First-principles data

Within r2SCAN+rVV10, Zn single atom + V_Te(top) in free-standing 1H-MoTe$_{2}$ monolayer (remark: this method missed its lab check) is found to have an E$_{b}$ at the lowest-energy site, relative to the free atom (positive = bound) of 1.86 eV, a transition-state energy for penetration relative to the free atom of 0.97 eV, an energy change on moving one Zn atom from the bulk to its most stable site of -0.18 eV, a transition-state energy of through-layer migration, bulk zinc as reference of 2.66 eV, a most favourable site energy, adatom on the perfect sheet taken as zero of -1.65 eV and a transition-state energy for passing through the sheet, relative to an adatom on the pristine sheet of 1.18 eV.
single Zr atom on Se-deficient freestanding monolayer 1T-HfSe$_{2}$, one Se atom removed from the top surface was studied in r2SCAN+rVV10 (remark: this method missed its lab check; a site away from the opening is lower), where its E$_{b}$ at the lowest-energy site, relative to the free atom (positive = bound) equals 4.80 eV, its energy change on moving one Zr atom from the bulk to its most stable site equals 1.16 eV and its most favourable site energy, adatom on the perfect sheet taken as zero equals -0.32 eV.
one bismuth atom on an unsupported, defect-free monolayer of 1T-ZrS$_{2}$ was studied in rev-vdW-DF2 on r2SCAN+rVV10 geometries (remark: the same calculation in r2SCAN+rVV10 missed its lab check; may not be converged), where its E$_{b}$ at the lowest-energy site, relative to the free atom (positive = bound) equals 0.76 eV.
Within r2SCAN+rVV10, single Sc atom on free-standing monolayer 1H-WS$_{2}$ with one S of the top layer substituted by O (remark: this method missed its lab check) is found to have an E$_{b}$ at the lowest-energy site, relative to the free atom (positive = bound) of 3.09 eV, a transition-state energy for penetration relative to the free atom of 1.23 eV, an energy change on moving one Sc atom from the bulk to its most stable site of 1.10 eV, a transition-state energy of through-layer migration, bulk scandium as reference of 5.43 eV, a most favourable site energy, adatom on the perfect sheet taken as zero of -1.22 eV and a transition-state energy for passing through the sheet, relative to an adatom on the pristine sheet of 3.10 eV.